Simulation summary

Within r²SCAN+DMFT at 600 K with a fixed double counting, Cr4MnFe2 (space group I4/mmm) (double counting: fixed, bands: r2scan, kelvin: 600) is found to have a magnetic ions' share of the states at the poorer edge of the gap by DMFT, taken as 0 if there is no gap or a wide band sets it of 0.00 %.

Within r2SCAN meta-GGA, Mg5P3I (space group Pmma) is found to have a density of 2.47 g/cm³, an energy above competing phases of 112 meV/atom and a cohesive energy of 3.00 eV/atom.

Within r²SCAN+U+rVV10, Bi2NiHfO6 (space group R3) is found to have a density of 9.47 g/cm³ and an energy above competing phases of 63 meV/atom.

Cu2IrO5 (space group Pnna) was studied in r2SCAN meta-GGA, where its net magnetic moment equals 0.00 μB per atom.

Within r²SCAN+U, AgCuRhTiO4 (space group Cm) is found to have a largest atomic moment of 0.33 μB, a magnetisation of 0.01 T, a size of the spin polarisation at Fermi level of 2 % and a lead of parallel spins over the best other order of 7 meV per magnetic atom.

The (01-18) surface of Ba3Sb2O8 (space group R-3m) was studied in r2SCAN meta-GGA, where its surface energy equals 0.67 J/m².

Ti2OSe2 (space group P4/mmm) was studied in r²SCAN+rVV10, where its largest atomic moment equals 0.44 μB, its magnetisation equals 0.00 T and its lead of parallel spins over the best other order equals -58 meV per magnetic atom.

CrHf31N16 (space group Pm) was studied in r2SCAN meta-GGA, where its volume equals 15.2 Å³ per atom.

NaSrBiO4 (space group P4122) was studied in HSE06 hybrid DFT, where its calculated least direct gap equals 3.00 eV, its calculated band gap with spin-orbit coupling equals 2.93 eV, its density equals 5.40 g/cm³ and its energy above competing phases equals 54 meV/atom.

Within r²SCAN+DMFT at 600 K with a fixed double counting, paramagnetic, Nb2VTe4 (space group P21/m) (double counting: fixed, bands: r2scan, kelvin: 600) is found to have a paramagnet's gap by DMFT of 0.0 eV, a paramagnet's largest lasting local moment along one axis by DMFT of 2.17 μB and a largest instantaneous local moment along one axis by DMFT of 2.65 μB.

Within r²SCAN+rVV10, Fr2Nd2MgCdPo6 (space group P3m1) is found to have a bulk modulus of 28 GPa.

Within r²SCAN+rVV10, NdPd3H4 (space group P-4n2) is found to have a formation energy of -0.45 eV per atom.

Within r²SCAN+rVV10, HfNi4As4 (space group Pm) is found to have a density of 9.08 g/cm³, an energy above competing phases of 106 meV/atom, a cohesive energy of 4.71 eV/atom and a states at Fermi level of 0.54 per eV per atom.

Within r²SCAN+U, Ni3TiO5 (space group Cm) is found to have a largest atomic moment of 1.67 μB, a magnetisation of 0.00 T and a lead of parallel spins over the best other order of -51.2 meV per magnetic atom.

Within r2SCAN meta-GGA, LiCuBe4 (space group F-43m) is found to have a formation energy of -0.07 eV per atom.

A15 Ti3Sb was studied in r2SCAN meta-GGA, where its formation energy equals -0.44 eV per atom.